Relaxed structures from a DFT study of these cases:
- the reaction NiBr* + Cl* + HBr(g) → NiBr2* + HCl(g) at the added Ni atom (originally bonded to 4 Cl) on NiCl2(10-14) with one added NiCl2 unit
- the reaction NiBr2* → NiBr2(g) at the added Ni atom (originally bonded to 4 Cl) on NiCl2(10-14) with one added NiCl2 unit
- the reaction Ni* + 2 Cl* → NiCl2(g) at the added Ni atom (originally bonded to 4 Cl) on NiCl2(10-14) with one added NiCl2 unit
- the reaction Ni* + 2 Cl* + 2 HBr(g) → NiBr2(g) + 2 HCl(g) at the added Ni atom (originally bonded to 4 Cl) on NiCl2(10-14) with one added NiCl2 unit
- the etch reaction NiCl2(s) + 2 HBr(g) → NiBr2(g) + 2 HCl(g) of bulk NiCl2 (R-3m)
- the added Ni atom (originally bonded to 4 Cl) carrying 1 Br (the surface has 1 Cl fewer) on NiCl2(10-14) with one added NiCl2 unit
- the added Ni atom (originally bonded to 4 Cl) carrying 2 Br (the surface has 2 Cl fewer) on NiCl2(10-14) with one added NiCl2 unit

They can include metastable forms and reference structures, such as a clean host or a free molecule. Learned potentials proposed many of the starting structures, and made any amorphous part.

A slab (Br2Cl48Ni25, net moment 50 μB), relaxed in r2SCAN+rVV10 with the first 18 atoms held:
75
Lattice="12.4831 0 0 -4.6805 11.5724 0 0 0 30" pbc="T T F"
Cl 9.55 1.821 6
Cl 6.689 3.749 6
Cl 3.828 5.678 6
Cl 0.968 7.607 6
Cl -1.893 9.536 6
Cl 7.73 11.464 6
Cl 4.924 1.132 6.312
Cl 2.064 3.06 6.312
Cl -0.797 4.989 6.312
Cl 8.825 6.918 6.312
Cl 5.965 8.847 6.312
Cl 3.104 10.775 6.312
Ni 7.295 1.563 6.384
Ni 4.435 3.492 6.384
Ni 1.574 5.42 6.384
Ni -1.287 7.349 6.384
Ni 8.336 9.278 6.384
Ni 5.475 11.207 6.384
Ni 4.865 1.041 8.716
Cl 7.224 1.454 8.701
Ni 2.004 2.973 8.719
Cl 4.363 3.382 8.699
Ni -0.854 4.905 8.728
Cl 1.504 5.314 8.7
Ni 8.767 6.83 8.719
Cl -1.358 7.244 8.7
Ni 5.903 8.758 8.716
Cl 8.261 9.172 8.699
Cl 0.69 10.283 8.749
Ni 3.042 10.684 8.715
Cl 5.401 11.099 8.702
Cl 2.511 0.643 8.756
Cl -0.346 2.578 8.767
Cl 9.282 4.503 8.77
Cl 6.416 6.427 8.755
Cl 3.554 8.354 8.75
Ni 2.476 0.581 11.147
Cl 4.822 0.977 11.103
Cl 1.975 2.91 11.107
Cl -0.887 4.854 11.126
Ni 6.372 6.37 11.146
Cl 8.719 6.78 11.107
Ni 3.507 8.287 11.141
Cl 5.859 8.693 11.103
Ni 0.645 10.215 11.14
Cl 2.995 10.615 11.099
Cl 0.116 0.169 11.19
Cl 9.762 2.136 11.245
Ni -0.377 2.521 11.163
Cl 6.876 4.029 11.189
Ni 9.241 4.454 11.165
Cl 4.018 5.947 11.178
Cl 1.15 7.877 11.182
Cl -1.716 9.811 11.178
Ni 0.083 0.088 13.511
Ni 6.812 3.967 13.511
Ni 3.951 5.868 13.501
Ni 1.098 7.801 13.512
Cl 3.468 8.222 13.537
Ni -1.763 9.721 13.501
Cl 0.6 10.156 13.537
Cl 2.44 0.508 13.56
Cl -0.365 2.417 13.563
Cl 9.14 4.427 13.565
Cl 6.318 6.31 13.559
Cl 7.377 1.635 13.7
Ni 9.762 2.136 13.659
Cl 5.511 11.31 13.698
Cl 4.585 3.68 13.914
Cl 1.705 5.611 13.895
Cl -1.159 7.542 13.895
Cl 8.454 9.489 13.915
Ni 8.5 0.262 15.329
Br 9.747 2.11 16.153
Br 2.793 10.304 16.597

A slab (Br2Cl48Ni25, net moment 50 μB), relaxed in r2SCAN+rVV10 with the first 18 atoms held:
75
Lattice="12.4831 0 0 -4.6805 11.5724 0 0 0 30" pbc="T T F"
Cl 9.55 1.821 6
Cl 6.689 3.749 6
Cl 3.828 5.678 6
Cl 0.968 7.607 6
Cl -1.893 9.536 6
Cl 7.73 11.464 6
Cl 4.924 1.132 6.312
Cl 2.064 3.06 6.312
Cl -0.797 4.989 6.312
Cl 8.825 6.918 6.312
Cl 5.965 8.847 6.312
Cl 3.104 10.775 6.312
Ni 7.295 1.563 6.384
Ni 4.435 3.492 6.384
Ni 1.574 5.42 6.384
Ni -1.287 7.349 6.384
Ni 8.336 9.278 6.384
Ni 5.475 11.207 6.384
Ni 4.866 1.043 8.711
Cl 7.227 1.455 8.704
Ni 2.006 2.975 8.717
Cl 4.367 3.384 8.701
Ni -0.855 4.905 8.73
Cl 1.503 5.316 8.703
Ni 8.768 6.831 8.722
Cl -1.358 7.244 8.703
Cl 3.554 8.356 8.746
Ni 5.905 8.761 8.714
Cl 8.265 9.173 8.701
Cl 0.69 10.284 8.747
Ni 3.044 10.686 8.711
Cl 5.403 11.103 8.703
Cl 2.511 0.643 8.754
Cl -0.348 2.578 8.775
Cl 9.281 4.502 8.781
Cl 6.418 6.429 8.76
Ni 2.477 0.579 11.142
Cl 4.821 0.973 11.097
Cl 1.979 2.91 11.104
Cl -0.889 4.854 11.129
Cl 8.721 6.781 11.113
Ni 3.505 8.288 11.135
Cl 5.859 8.701 11.099
Ni 0.644 10.211 11.136
Cl 2.994 10.614 11.094
Cl 0.121 0.168 11.194
Ni -0.371 2.521 11.168
Cl 6.872 4.037 11.208
Ni 9.238 4.453 11.179
Cl 4.02 5.953 11.18
Ni 6.373 6.379 11.151
Cl 1.148 7.875 11.172
Cl -1.714 9.809 11.174
Cl 9.767 2.133 11.266
Ni 0.104 0.089 13.516
Ni 6.798 4.006 13.533
Ni 3.943 5.895 13.504
Ni 1.087 7.791 13.501
Cl 3.458 8.234 13.531
Ni -1.761 9.709 13.496
Cl 0.594 10.137 13.539
Cl 2.457 0.507 13.554
Cl -0.34 2.424 13.563
Cl 9.136 4.415 13.583
Cl 6.32 6.344 13.562
Ni 9.786 2.124 13.675
Cl 5.556 11.296 13.725
Br 7.274 1.542 13.772
Cl 4.567 3.723 13.938
Cl 1.697 5.612 13.888
Cl -1.17 7.524 13.878
Cl 8.466 9.485 13.923
Ni 8.661 0.254 15.456
Cl 9.823 2.083 16.014
Br 2.934 10.248 16.647

A slab (Br2Cl48Ni25, net moment 50 μB), relaxed in r2SCAN+rVV10 with the first 18 atoms held:
75
Lattice="12.4831 0 0 -4.6805 11.5724 0 0 0 30" pbc="T T F"
Cl 9.55 1.821 6
Cl 6.689 3.749 6
Cl 3.828 5.678 6
Cl 0.968 7.607 6
Cl -1.893 9.536 6
Cl 7.73 11.464 6
Cl 4.924 1.132 6.312
Cl 2.064 3.06 6.312
Cl -0.797 4.989 6.312
Cl 8.825 6.918 6.312
Cl 5.965 8.847 6.312
Cl 3.104 10.775 6.312
Ni 7.295 1.563 6.384
Ni 4.435 3.492 6.384
Ni 1.574 5.42 6.384
Ni -1.287 7.349 6.384
Ni 8.336 9.278 6.384
Ni 5.475 11.207 6.384
Cl 2.514 0.642 8.75
Ni 4.865 1.043 8.714
Cl 7.223 1.456 8.702
Cl -0.346 2.57 8.745
Ni 2.006 2.972 8.714
Cl 4.364 3.385 8.701
Ni -0.862 4.898 8.718
Cl 1.498 5.312 8.7
Ni 8.764 6.828 8.73
Cl -1.361 7.239 8.703
Ni 5.906 8.754 8.724
Cl 8.264 9.169 8.703
Cl 0.694 10.285 8.747
Ni 3.045 10.687 8.715
Cl 5.404 11.097 8.7
Cl 9.269 4.501 8.763
Cl 6.419 6.428 8.771
Cl 3.555 8.36 8.753
Ni 2.472 0.577 11.138
Cl 4.819 0.974 11.1
Ni -0.379 2.507 11.129
Cl 1.961 2.905 11.1
Cl -0.903 4.828 11.106
Cl 8.724 6.761 11.128
Ni 3.509 8.295 11.145
Cl 5.861 8.699 11.115
Ni 0.644 10.216 11.135
Cl 2.997 10.621 11.103
Cl 0.113 0.163 11.17
Cl 9.746 2.08 11.152
Cl 6.878 4.036 11.239
Ni 9.224 4.43 11.158
Cl 4.012 5.968 11.155
Ni 6.371 6.366 11.175
Cl 1.147 7.882 11.166
Cl -1.715 9.809 11.162
Ni 0.068 0.065 13.492
Cl 2.424 0.497 13.55
Ni 9.728 1.982 13.457
Cl -0.415 2.426 13.545
Ni 3.92 5.848 13.465
Ni 1.079 7.783 13.488
Ni -1.776 9.705 13.482
Cl 0.587 10.145 13.54
Cl 9.208 4.292 13.556
Cl 6.285 6.307 13.582
Cl 3.442 8.217 13.553
Cl 7.378 1.604 13.663
Cl 4.487 3.64 13.724
Ni 6.794 3.971 13.661
Cl 1.669 5.595 13.863
Cl -1.175 7.524 13.875
Cl 8.453 9.454 13.874
Cl 5.615 11.394 13.916
Ni 7.133 1.517 15.932
Br 6.963 3.798 16.207
Br 2.612 11.027 16.714

A slab (Br2Cl48Ni25, net moment 50 μB), relaxed in r2SCAN+rVV10 with the first 18 atoms held:
75
Lattice="12.4831 0 0 -4.6805 11.5724 0 0 0 30" pbc="T T F"
Cl 9.55 1.821 6
Cl 6.689 3.749 6
Cl 3.828 5.678 6
Cl 0.968 7.607 6
Cl -1.893 9.536 6
Cl 7.73 11.464 6
Cl 4.924 1.132 6.312
Cl 2.064 3.06 6.312
Cl -0.797 4.989 6.312
Cl 8.825 6.918 6.312
Cl 5.965 8.847 6.312
Cl 3.104 10.775 6.312
Ni 7.295 1.563 6.384
Ni 4.435 3.492 6.384
Ni 1.574 5.42 6.384
Ni -1.287 7.349 6.384
Ni 8.336 9.278 6.384
Ni 5.475 11.207 6.384
Cl 2.525 0.647 8.741
Ni 4.873 1.053 8.71
Cl 7.232 1.467 8.704
Ni 2.003 2.974 8.711
Cl 4.366 3.388 8.7
Ni -0.868 4.895 8.732
Cl 1.495 5.311 8.701
Ni 8.765 6.818 8.731
Cl -1.36 7.235 8.703
Cl 3.555 8.37 8.739
Ni 5.909 8.758 8.713
Cl 8.262 9.165 8.701
Cl 0.699 10.295 8.741
Ni 3.05 10.699 8.709
Cl 5.407 11.102 8.701
Cl -0.353 2.572 8.765
Cl 9.268 4.486 8.801
Cl 6.417 6.424 8.763
Cl 0.143 0.167 11.136
Ni 2.484 0.578 11.124
Cl 4.832 0.978 11.102
Cl 1.978 2.906 11.093
Cl -0.899 4.829 11.127
Cl 3.999 5.98 11.135
Cl 8.716 6.764 11.123
Cl 1.147 7.884 11.137
Ni 3.506 8.306 11.124
Cl 5.854 8.709 11.095
Cl -1.7 9.804 11.137
Ni 0.648 10.219 11.121
Cl 2.995 10.63 11.1
Ni -0.378 2.504 11.158
Ni 9.224 4.425 11.215
Ni 6.366 6.375 11.155
Cl 9.748 2.096 11.298
Cl 6.869 4.035 11.295
Ni 0.098 0.032 13.448
Ni 3.9 5.891 13.447
Cl 2.453 0.469 13.541
Cl -0.318 2.415 13.548
Cl 6.259 6.397 13.546
Ni 1.06 7.774 13.455
Cl 3.419 8.235 13.537
Ni -1.774 9.682 13.453
Cl 0.586 10.124 13.538
Cl 9.175 4.359 13.61
Ni 9.839 2.005 13.703
Cl 4.463 3.705 13.748
Ni 6.756 4.085 13.698
Cl 5.658 11.308 13.739
Cl 1.657 5.6 13.834
Cl -1.184 7.496 13.835
Cl 8.47 9.414 13.843
Br 7.287 1.556 13.98
Cl 9.992 2.076 16.144
Ni 7.872 2.35 16.139
Br 6.751 4.305 16.329

A slab (Br2Cl48Ni25, net moment 50 μB), relaxed in r2SCAN+rVV10 with the first 18 atoms held:
75
Lattice="12.4831 0 0 -4.6805 11.5724 0 0 0 30" pbc="T T F"
Cl 9.55 1.821 6
Cl 6.689 3.749 6
Cl 3.828 5.678 6
Cl 0.968 7.607 6
Cl -1.893 9.536 6
Cl 7.73 11.464 6
Cl 4.924 1.132 6.312
Cl 2.064 3.06 6.312
Cl -0.797 4.989 6.312
Cl 8.825 6.918 6.312
Cl 5.965 8.847 6.312
Cl 3.104 10.775 6.312
Ni 7.295 1.563 6.384
Ni 4.435 3.492 6.384
Ni 1.574 5.42 6.384
Ni -1.287 7.349 6.384
Ni 8.336 9.278 6.384
Ni 5.475 11.207 6.384
Cl 2.527 0.648 8.732
Ni 4.876 1.056 8.71
Cl 7.234 1.472 8.703
Ni 2.002 2.973 8.709
Cl 4.367 3.392 8.699
Ni -0.871 4.893 8.734
Cl 1.488 5.311 8.702
Ni 8.762 6.814 8.732
Cl -1.368 7.228 8.705
Cl 3.554 8.375 8.731
Ni 5.907 8.758 8.71
Cl 8.267 9.158 8.702
Cl 0.702 10.299 8.735
Ni 3.052 10.703 8.71
Cl 5.409 11.108 8.7
Cl -0.362 2.573 8.765
Cl 9.261 4.479 8.814
Cl 6.42 6.418 8.763
Cl 0.15 0.155 11.115
Ni 2.491 0.577 11.119
Cl 4.836 0.985 11.096
Cl 1.976 2.906 11.081
Cl -0.916 4.828 11.141
Cl 3.989 5.986 11.113
Cl 8.719 6.749 11.139
Cl 1.146 7.893 11.131
Ni 3.503 8.314 11.118
Cl 5.854 8.71 11.083
Cl -1.693 9.806 11.132
Ni 0.654 10.227 11.118
Cl 3 10.639 11.097
Ni -0.373 2.496 11.156
Ni 9.219 4.42 11.212
Ni 6.355 6.377 11.152
Cl 9.741 2.118 11.348
Cl 6.89 4.037 11.342
Ni 0.116 -0.001 13.428
Ni 3.86 5.894 13.426
Ni -1.757 9.689 13.45
Cl 2.46 0.463 13.528
Cl -0.28 2.382 13.522
Cl 6.216 6.417 13.519
Ni 1.061 7.79 13.452
Cl 3.411 8.241 13.529
Cl 0.599 10.142 13.529
Ni 9.907 1.915 13.738
Cl 4.394 3.696 13.692
Ni 6.648 4.118 13.73
Cl 5.683 11.242 13.701
Cl 9.219 4.457 13.811
Cl 1.627 5.607 13.825
Cl -1.175 7.509 13.844
Cl 8.491 9.393 13.828
Br 7.355 1.674 14.106
Ni 8.384 3.233 15.687
Cl 10.178 2.066 16.118
Br 6.583 4.51 16.328
